Computed values

TASK gives CrGaB$_2$O$_6$ (R$\bar{3}$, #148) (up-up-down magnetic order) a maximum local spin moment of 3.055 Bohr magnetons.
HSE gives PuTl3 (Pm-3m) (+4.5% biaxial strain in the (111) plane) a calculated bandgap energy of 0.00 eV.
HSE predicts that Pt7Ni5 (Pmm2) (+1% biaxial strain in the (010) plane) has a magnetic moment per atom of 0.61 Bohr magnetons per atom.
GGA-PBEsol predicts that HfZrTi$_2$Si$_8$ (Pm, #6) (+0.8% (100) biaxial strain) has a mean atomic volume of 15.2 Å³/atom.